Calculated properties

SnSi3C4 (P3m1) by GGA-PBE → calculated VBM–CBM gap 1.28 eV
CrMoSi₂ (No. 4) by LDA+SOC → calculated VBM–CBM gap 0.00 eV
rock-salt lanthanum mononitride, -2.4% [001] uniaxial strain by r²SCAN+rVV10 → calculated VBM–CBM gap 0.00 eV
CeOSbZn (No. 129) by DFT-LDA → calculated VBM–CBM gap 0.00 eV